Calculations on a surface O atom (bonded to Si, and to Hf of the adsorbate; 0.4 Å below the adsorbate-free surface's top heavy atom; one of 2 alike) beside the adsorbed product of the step (O)2Hf(NEtMe)2* + H2O → (O)2Hf(NEtMe)(OH)* + HNEtMe (earlier: Hf(NEtMe)4 binds at O-H and loses NEtMe as HNEtMe, then the grafted group loses NEtMe as HNEtMe to another O-H) on amorphous SiO2 with 4.1 OH per nm² (coverage 0.69 per nm²) with HSE06 ΔSCF on r2SCAN+rVV10 geometries (remark: its lab check passed, but had no case like this; one small patch, and a learned potential made the glass; the surface is metastable, as it has a lower form; the product may have lower forms) yield an O 1s binding energy (referenced to the vacuum level of the adsorbate-free surface, calibrated to one measured line) of 536.99 eV and an EB(O 1s) − EB(substrate O 1s) of -1.18 eV.